{"formula": "the gas-phase protolysis SiH3F + H2 → SiH4 + HF", "xc": "PW6B95-D3(BJ)//ωB97X-D3(BJ)", "enthalpy of reaction at 298 K [kJ/mol]": 113.0}
{"formula": "pristine (010) facet of Pnma NiSi (smallest lattice constant b)", "case": "Cl atom (bonded to Ga, and to Si of the surface) of intact adsorbed GaCl3, adsorption density 0.89 nm⁻²", "xc": "PBEsol ΔSCF on r²SCAN+rVV10 geometries", "remark": "its lab check passed, but had no case like this; the thin slab distorts; the surface is metastable, as it has a lower form; partly dissociated, with a bond stretched by over 18%; at best metastable, as a reacted form is lower", "Cl 2p3/2 core-level binding energy (CLBE, Fermi-level reference, aligned to one measured peak) [eV]": 199.14}
{"formula": "aqueous species Ti(C2H3O2)2(OH)3⁻", "case": "octahedral, singlet, ligand bound by 3 carboxyl O; ligand, in any protonation state: acetate", "xc": "ωB97M-V/SMD//B3LYP-D4 with 12 explicit outer waters", "sum of IAO charges on the outer-shell water molecules [e]": -0.30}
{"formula": "Si-substituted InAlP2 (P-4m2, 6.25% of In atoms replaced, dopant density 6.8×10²⁰ cm⁻³)", "case": "ordered alloy, periodically repeated neutral dopants, lattice constants fixed at the undoped r2SCAN values, no SOC", "xc": "TASK on r²SCAN geometries", "remark": "the same calculation in HSE06 missed its lab check", "m*_opt (undoped host, rigid bands, same electron concentration) [m0]": 0.470, "unscreened free-carrier plasma energy from rigid filling of the undoped host's conduction bands to the same electron concentration [eV]": 1.41}
{"formula": "diffusion of Ge through the fcc Rh lattice", "xc": "r2SCAN", "remark": "this method missed its lab check", "Em of the Ge–vacancy complex on Rh sites [eV]": 1.48}
{"formula": "non-crystalline Ga-Zn oxide of metal composition Ga:Zn = 1:1", "case": "Zn atom (bonded to 4 O; 2.85 Å from the defect) at interstitial H (charge -1; as H on metal; nearest metals Ga at 1.5 Å, Zn at 2.8 Å, Zn at 2.9 Å, Ga at 3.1 Å and Ga at 3.2 Å)", "xc": "r2SCAN", "remark": "not checked against measurements; a learned potential made the glass; usually not the lowest form at this charge; without the cell's charged background, about 0.2 eV higher per unit of positive charge; with the core hole its sign may differ", "initial-state Zn 1s binding energy relative to the average for zinc in the defect-free film [eV]": -0.13, "initial-state zinc 1s core-electron binding energy minus that of the same atom without the defect [eV]": -0.11}
{"formula": "single Al adatom on single-layer WSe2 with its in-plane lattice constant expanded by 3% in both directions", "xc": "HSE06//r²SCAN+rVV10", "remark": "the same calculation in r2SCAN+rVV10 missed its lab check on barriers; the program warned about an electronic state; may depend on the cell and k-mesh", "ΔE_hop, easy direction [eV]": 0.332}
{"formula": "bare Al(111)", "case": "reaction F* + H* → HF (ligand's removal by adsorbed hydrogen; following HF → F* + H*), 1.10 nm² cell", "xc": "rev-vdW-DF2//r²SCAN+rVV10", "remark": "not checked against measurements", "energy barrier [eV]": 1.30, "barrier for the back reaction of the adsorbed products [eV]": 0.24}
{"formula": "β-gallium sesquioxide", "sg": "C2/m", "case": "N on the O site next to the Ga vacancy, Ga site with 4 O neighbours at a mean 1.84 Å and O site with 3 Ga neighbours at a mean 1.87 Å, magnetic moment 1 μ_B at q = -1 and 0 μ_B at q = -2, metastable configuration at q = -1", "xc": "HISS", "remark": "one charge is never the lowest (negative U); such barriers missed their lab check, and real ones can be far lower", "Eb,n (classical, CC diagram, q = -1 before capture) [eV]": 0.04, "Marcus barrier height for electron trapping at the defect with charge -1 [eV]": 0.05}
{"formula": "(2×1)-reconstructed Si(100) surface with each dimer capped by one NH2 and one H and all NH2 on the same side of the row", "case": "band of the symmetric Si-C stretch of CH3 bonded to Si (one mode per cell) at the reacting site after the step N-H* + SiMe3(NMe2) → N-SiMe3* + HNMe2, slab model with a cell area of 1.2 nm²", "xc": "rev-vdW-DF2", "remark": "not checked against measurements; the product may have lower forms", "infrared band strength per cell for out-of-plane polarisation [km/mol]": 5.9}
{"formula": "the reaction SiBrI3* → SiBrI2* + I* on Si-terminated Mo5Si3(110)", "xc": "rev-vdW-DF2", "remark": "this method missed its lab check; the barrier may be too low, as DFT didn't follow the whole path", "activation barrier relative to the adsorbed reactant [eV]": 0.27, "transition-state energy relative to the gas-phase reactant [eV]": -2.33}
{"formula": "4H-SiC", "sg": "P63mc", "case": "Cl on C's site next to Ti on Si's site, 4H polytype, charge +1, spin 1, on the quasi-cubic site of C and the quasi-cubic site of Si, about Cs symmetry, nucleus: Ti with 4 C at 1.96 to 2.38 Å, 1 Cl at 2.41 Å and 1 Si at 2.63 Å, part of the defect and with the most spin", "xc": "r²SCAN on HSE06 geometries", "remark": "not checked against measurements; the ground state is unsure", "⁴⁷Ti quadrupolar coupling constant [MHz]": 51.8}
{"formula": "non-crystalline In-Ga oxide of metal composition In:Ga = 1:1", "case": "O atom (bonded to 1 In and 2 Ga; 2.40 Å from the defect) at interstitial H (charge -1; as a hydroxyl; nearest metals Ga at 2.6 Å, In at 2.6 Å, In at 2.6 Å, Ga at 3.1 Å and In at 3.2 Å)", "xc": "r2SCAN", "remark": "not checked against measurements; a learned potential made the glass; it may ionize in a larger cell; metals trap two of the electrons, and in HSE06 such forms are almost never as stable as charge +1; includes a lasting rearrangement of the glass; without the cell's charged background, about 0.2 eV higher per unit of positive charge; with the core hole its sign may differ", "initial-state O 1s binding energy relative to the average for oxygen in the defect-free film [eV]": 0.31, "initial-state oxygen 1s core-electron binding energy minus that of the same atom without the defect [eV]": 0.01}
{"formula": "non-crystalline In-Ga oxide of metal composition In:Ga = 2:1", "case": "O atom (of a hydroxyl; neighbours Ga at 1.93 Å (which has 5 O), In at 2.34 Å (6 O), In at 2.40 Å (5 O); H at 0.984 Å; 0.98 Å from the defect) at interstitial H (charge -1; as a hydroxyl; nearest metals Ga at 2.4 Å, In at 2.5 Å, In at 2.7 Å, In at 2.9 Å and In at 3.0 Å)", "xc": "r2SCAN", "remark": "not checked against measurements; a learned potential made the glass; the structure isn't a minimum in HSE06; it may ionize in a larger cell; metals trap two of the electrons, and in HSE06 such forms are almost never as stable as charge +1; without the cell's charged background, about 0.2 eV higher per unit of positive charge; with the core hole its sign may differ", "initial-state O 1s binding energy relative to the average for oxygen in the defect-free film [eV]": 1.20, "initial-state oxygen 1s core-electron binding energy minus that of the same atom without the defect [eV]": 0.62}
{"formula": "CuAu-I ordered InGaAs2", "case": "S on the As site next to H in an interstitial position, In and Ga in alternate (001) planes (the real alloy is mostly random), charge 0, Cs symmetry, local vibrational mode: the 5th highest of 5", "xc": "r2SCAN", "remark": "may lie within the host's longitudinal optical band", "fraction of the mode's kinetic energy localized on the defect's S atom": 0.82, "fraction of the mode's kinetic energy on an In atom 2.56 Å from the defect's S (larger fraction of 2 such atoms)": 0.05, "fraction of the mode's kinetic energy on an In atom 2.56 Å from the defect's S (smaller fraction of 2 such atoms)": 0.04, "angle between the c axis and the displacement of the defect S atom [deg]": 88}
{"formula": "tetragonal (P42/nmc) Hf0.5Zr0.5O2:Li with Li at a cation-site fraction of 6.25% and compensating V_O at an O-site fraction of 4.69%", "case": "no applied stress, one SQS realization with cell contents Hf15Zr15Li2O61", "xc": "r2SCAN", "remark": "the same calculation in r2SCAN+rVV10 missed its lab check; the tetragonal cell is distorted, and is tetragonal only on average; the cell is held, and may deform if free; nearer to cubic than to tetragonal", "mean static dielectric constant at fixed strain": 28.1, "lowest principal low-frequency permittivity at constant strain, electronic plus ionic": 24.5, "median principal value of the static relative permittivity tensor, constant strain": 28.9, "greatest principal value of the static relative permittivity tensor at zero strain change": 30.9}
{"formula": "baddeleyite (zirconium(IV) oxide)", "case": "C on the O site next to Ta on the Zr site, charge -1, on the O site with 4 Zr at 2.15 to 2.27 Å, atom: O with 2 Zr at 2.03 to 2.05 Å and 1 Ta at 2.24 Å, 2.2 Å from the defect", "xc": "r2SCAN", "ground-state q_Bader(O) [e]": -1.29, "Δq_Bader(O) relative to the pristine bulk [e]": 0.01}
{"formula": "wurtzite ZnO with Li on 25% of the cation sites and Ga on 25% of the cation sites", "case": "stress-free, one quasi-random Zn24Li12Ga12O48 cell, lowest unconstrained path found for polarization reversal in 48 formula units", "xc": "PBEsol", "remark": "not checked against measurements", "polarization reversal barrier [meV per formula unit]": 41.6}
{"formula": "interstitial Sb in amorphous Ir45Ta55", "case": "optimized from starting points in the largest free-volume pockets, avg. over sites", "xc": "PBEsol on r²SCAN geometries", "remark": "the same calculation in r2SCAN missed its lab check; a learned potential made the glass; single hops understate the barrier to diffusion", "Em of the easiest single hop [eV]": 1.65}
{"formula": "O vacancy with 2 N in place of 2 O beside it near the interface of monoclinic HfO2(001) on amorphous SiO2", "case": "0.7 Å from interface 1 in m-HfO2", "xc": "HISS", "remark": "one site in one model; the defect moves or rebonds away from this site; includes a wider rearrangement of the stack; the same calculation in HSE06 missed its lab check", "-1/-2 transition energy with respect to the valence-band top of monoclinic HfO2 [eV]": 5.62}
{"formula": "cubic dysprosium sesquioxide (Dy2O3)", "sg": "Ia-3", "case": "Ru on the Dy site, lattice site of multiplicity 8 and Wyckoff letter a, bonded to 6 O, bond lengths averaging 2.28 Å", "xc": "DD-RSH-CAM", "remark": "less sure for a partly filled d or f shell; the host's gap may be too wide", "double acceptor level (−1/−2) above Ev [eV]": 6.12, "double acceptor level (−1/−2) below Ec [eV]": 0.60}
{"formula": "amorphous In-Ga-Zn oxide (In:Ga:Zn = 1:1:2)", "case": "O atom (of a hydroxyl; neighbours Zn at 2.10 Å (which has 4 O), In at 2.18 Å (6 O), In at 2.35 Å (5 O); H at 0.996 Å; 1.0 Å from the defect) at interstitial H (charge +1; as a hydroxyl; nearest metals Zn at 2.2 Å, Zn at 2.5 Å, In at 2.6 Å, In at 2.8 Å and In at 2.8 Å), 1 eV broadening, energy scale calibrated to ZnO's measured peak", "xc": "r²SCAN with half a core hole", "remark": "such values missed their lab check; a learned potential made the glass", "O K-edge absorption threshold (taken at a cross-section of 0.25 Mb) [eV]": 533.30, "intensity-weighted mean energy of the O K-edge absorption (528–548 eV) [eV]": 539.76, "E_peak of the O K-edge absorption (single peak) [eV]": 540.5}
{"formula": "magnesium monoxide (MgO)", "case": "Os on the Mg site, charge +2, spin 1, about D4h symmetry, nucleus: Mg with 6 O at 2.04 to 2.17 Å, 3.04 Å from the atom with the most spin, mean of 8 alike", "xc": "HSE06", "e²qQ/h for ²⁵Mg [MHz]": -2.45, "EFG asymmetry (Vxx − Vyy)/Vzz": 0.59, "net spin within the atom's Voronoi cell [electrons]": 0.002, "spin-up minus spin-down s occupation in the atom's PAW sphere [electrons]": 0.001}
{"formula": "dissociation of adsorbed Si3H8 into SiH3SiH2SiH2* and H* on Si-terminated CoSi2(111) bearing 6.3 CH2CHCH2 per nm²", "case": "periodic surface cell of 1.12 square nanometres", "xc": "harmonic transition-state theory on rev-vdW-DF2", "remark": "this method missed its lab check on clean surfaces' barriers; the barrier may be too high, as the path starts above the reactants' lowest state; the surface itself rearranges; the layer rearranges into a higher form than its reference, and a lower one may exist; the search may have missed a lower arrangement of the layer; a lower path may have been missed; only an estimate, as no saddle converged", "log10(reaction probability per collision from the gas) at 300 °C, site blocking by the layer ignored": -14.1}